With BEEF-vdW, we obtain for monoclinic TiZn2Si (No. 12) a mean atomic volume of 14.5 Å3/atom.
Calculations on trigonal SnPtS4 (No. 164) with OFR2 yield a m_h* (harmonic average over directions) of 1.192 m₀.
With DFT-HSE06, we obtain for tetragonal Ga2AlNAs2 (No. 119) (at 2.5 GPa) a theoretical E_gap of 0.77 eV.
Calculations on tetragonal YIrGa5 (No. 123) with MACE-MPA-0 (machine-learned potential) yield a formation enthalpy of -0.57 eV per atom.